DFT results

Task: estimate the HISS result for ordered Al0.5In0.5P0.5Sb0.5 (space group Cm, No. 8) (remark: doubtful: it includes the strain energy of another functional's geometry).
Answer: excess enthalpy over a mechanical mixture of Cm Al2PSb and Cm In2PSb -4.864 meV per atom

Q: What does r²SCAN+SOC give for ordered Al0.75In0.25P0.5Sb0.5 (space group Cm, No. 8)?
A: The excess enthalpy over a mechanical mixture of Cm Al2PSb and Cm In2PSb is 16.08 meV per atom.